Simulation summary

r2SCAN+rVV10//rev-vdW-DF2 predicts that Al(CH3)2I adsorbed on Cu(111) (remark: the same calculation in rev-vdW-DF2 missed its lab check on binding energies) has a harmonic free energy of adsorption at 10 Pa (200 °C) of -0.74 eV, a harmonic free energy of adsorption at 10 Pa (300 °C) of -0.48 eV and a harmonic free energy of adsorption at 10 Pa (400 °C) of -0.23 eV.
r2SCAN on HSE06 geometries gives C_Si–F_i in Si-I (charge 0, spin 1/2, about Cs symmetry, nucleus: F with 2 Si at 1.75 to 1.83 Å, part of the defect, 1.83 Å from the atom with the most spin) (remark: this charge is never the stable one; probably depends on the cell's size) a net spin on the atom (in its Voronoi cell) of 0.018 electrons.
GGA-PBEsol gives the band of the symmetric C-H stretch of CH3 bonded to Si (3 modes per cell) at the reacting site after the step SiMe3(NMe2) → SiMe3* + NMe2* on bare (-111) surface of monoclinic HfO2 (supercell cross-section 1.3 nm²) (remark: not checked against measurements; the product may have lower forms) an infrared intensity (per cell, field normal to the surface) of 1.2 km/mol.
rev-vdW-DF2 predicts that the band of the Ru-C stretch of CH2 bonded to C and three Ru (mixed with the skeletal bend at Ru bonded to C and 9 Ru; one mode per cell) at the reacting site before the step Et* + H* → C2H6 (earlier: C2H6 dissociates at a bond to H) on bare Ru(0001) (1.0 nm² cell) has a mean length of the stretching bonds of 2.195 Å.
r2SCAN+rVV10 predicts that a free-standing (100) film of 6 cation layers cut from rutile (P42/mnm) GeO2 (bare) (remark: not checked against measurements) has a mean cation Bader charge in cation layer 1 (counted from the surface, mean of both faces) of 2.45 e, a mean cation Bader charge in cation layer 2 (counted from the surface, mean of both faces) of 2.58 e and a mean cation Bader charge in cation layer 3 (counted from the surface, mean of both faces) of 2.59 e.
rev-vdW-DF2 gives acetic acid adsorbed on TiN(111), with a full layer of O in the places of the next N (coverage 1.08 per nm², reacted: split into C2H3O2 (on Ti) and H (on O), 1 O-H bond opened) (remark: not checked against measurements; an idealized termination; other products may be lower) a reactive adsorption energy from the gas (negative if exothermic) of -1.10 eV.
r2SCAN with HSE06 band edges predicts that Ru on Al's site in alpha-Al2O3 (R-3c) (remark: less sure for a partly filled d or f shell; the host's gap may be too narrow) has a transition level above valence band (+2/+1) of 1.82 eV, a transition level below conduction band (+2/+1) of 6.29 eV, a transition level above valence band (+1/0) of 2.99 eV, a transition level below conduction band (+1/0) of 5.12 eV, a transition level above valence band (0/-1) of 4.54 eV and a transition level below conduction band (0/-1) of 3.57 eV.
HSE06 on r2SCAN geometries predicts that the monoclinic β polymorph of Ga2O3 (C2/m) with O-site F doping (site fraction 5.56%, dopant density 3.2×10²¹/cm³) (periodic supercell, dopant charge state q = 0, site next to 3 Ga (1 on tetrahedral sites), undoped r2SCAN cell parameters, site point group m, SOC not included) (remark: this method missed its lab check; another form is close in energy, and other methods may prefer it) has an optical effective mass along a (undoped host with as many electrons in rigid bands) of 0.591 m_e, an optical effective mass along b (undoped host with as many electrons in rigid bands) of 0.556 m_e and an optical effective mass normal to a and b (undoped host with as many electrons in rigid bands) of 0.546 m_e.
HSE06 on r2SCAN geometries gives an O atom (neighbours Zn at 1.99 Å (which has 4 O), Zn at 2.12 Å (4 O), In at 2.13 Å (3 O), In at 2.19 Å (5 O); 2.62 Å from the defect) at an O vacancy (charge +1; the missing O was bonded to 3 In and 1 Ga; nearest metals In at 2.3 Å, Ga at 2.3 Å, In at 2.4 Å, In at 2.5 Å and In at 3.6 Å) in low-density a-InGaZnO4 (ρ = 4.75 g/cm³) (remark: not checked against measurements; a learned potential made the glass; this form is never the stable one in HSE06) an isotropic ¹⁷O hyperfine coupling of -39.9 MHz, a principal ¹⁷O hyperfine value (smallest in size) of -29.8 MHz, a principal ¹⁷O hyperfine value (middle in size) of -29.8 MHz and a principal ¹⁷O hyperfine value (largest in size) of -60.0 MHz.
r2SCAN meta-GGA gives a free-standing 0.72 nm thick (0001) film of TaN (P-6m2) (5 atomic layers, both faces Ta-terminated, with 6.7 Cl atoms/nm² adsorbed in an ordered layer on the top face, 300 K, current along [11-20]) (remark: not checked against measurements; a slightly lower magnetic state may exist; the adsorbed atoms are so close that they probably repel and overlap) a ballistic conductance per width of 4.63 G₀/nm, a ballistic conductance per cross-sectional area of 0.498 ×10¹⁵ S/m², a ratio to the bulk's ballistic conductance per area of 13.9 and a ratio to the bulk's conductivity (at the same constant relaxation time) of 11.1.
transition-state theory on ωB97M(2)//PBE0-D3(BJ) gives the gas-phase reaction SiMe3(NMe2) + NH3 → SiMe2(NH2)(NMe2) + CH4 (remark: not checked against measurements; the barrier from the reactants' complex may be much higher) a log10 of the rate per molecule in s⁻¹ under 100 Pa of the co-reactant (200 °C) of -22.1, a log10 of the rate per molecule in s⁻¹ under 100 Pa of the co-reactant (300 °C) of -17.9 and a log10 of the rate per molecule in s⁻¹ under 100 Pa of the co-reactant (400 °C) of -14.9.
PBEsol ΔSCF on r2SCAN+rVV10 geometries predicts that a surface As atom (bonded to H and 3 Ga; 1.6 Å below the surface's top heavy atom; one of 6 alike) of GaAs(110) slab with each top Ga terminated by a single OH and each top As by a single H (remark: its lab check passed, but had no case like this; the surface is metastable, as it has a lower form) has a core-level As 3d5/2 binding-energy shift (relative to the substrate's own line) of 0.46 eV.